First-principles data

When a (110)-oriented slab of Be-Ni compound BeNi (thickness ~11 Å, Ga replacing the outermost Be atoms) is calculated with optB88-vdW, the work function is 4.32 eV.

When rutile NiF$_2$(001) surface (No. 136) (slab thickness = 7.7 Å) is calculated with WC (remark: doubtful), the work function is 4.88 eV.

When the (11-20) surface plane of Ag-Ga-Sn compound Ag$_2$GaSn (No. 187) (slab thickness = 4.8 Å) is calculated with DFT (r2SCAN), the work function is 4.44 eV.

We ran rSCAN on Mo(001) surface (slab thickness = 9.5 Å) and found that its work function is 3.88 eV. When it is measured, the work function is 4.4 eV (single crystal, (001) face).

When the (100) surface plane of scandium indium gallium nitride (Sc$_3$In$_2$GaN$_6$) (No. 12) (slab thickness = 4.8 Å) is calculated with DFT (PBE), the work function is 3.96 eV.

When a (11-20)-oriented slab of HfSiC$_2$ (~10 Å thick, indexed on the ordered crystal's axes, outermost Hf replaced by Ta) is calculated with DFT (r2SCAN), the work function is 3.86 eV.

When the (010) surface plane of Nb-W-Mo compound NbW$_2$Mo$_2$ (No. 42) (slab thickness = 9.0 Å) is calculated with DFT (PBEsol), the work function is 4.73 eV.

We ran DFT (PBEsol) on the (110) surface plane of Ti-Mo-Re compound TiMoRe$_2$ (No. 225) (slab thickness = 6.6 Å) and found that its work function is 4.43 eV.

We ran DFT (r2SCAN) on the (110) surface of V (Im-3m) (8.4 Å film) and found that its work function is 4.90 eV. Experimentally, V (Im-3m) has a work function of 4.12 eV (thermionic).

When a (111)-oriented slab of Au (thickness ~7 Å, Cu replacing the outermost Au atoms) is calculated with RPBE, the work function is 4.43 eV.

We ran DFT (PBE) on the (010) surface of TiNbGe4 (Amm2) (3.7 Å film) and found that its work function is 4.51 eV.

We ran DFT (PBEsol) on orthorhombic NiGe(100) surface (slab thickness = 8.0 Å) and found that its work function is 4.71 eV.

We ran DFT (PBEsol) on the (100) surface of ZrTiGe2Si2 (C2) (6.6 Å film) and found that its work function is 4.14 eV.

We ran DFT (PBEsol) on the (100) surface plane of Pd-Ni compound PdNi$_5$ (No. 12) (slab thickness = 7.5 Å) and found that its work function is 4.66 eV.

When a freestanding sheet of ZrSeTe (No. 156) (2-layer slab) is calculated with DFT (PBE) (remark: doubtful), the work function is 4.94 eV.

When neutral $\mathrm{v_{Ge}}$ in a sheet of GeSe (supercell size: 36 atoms) is calculated with DFT (PBE), the work function is 4.87 eV.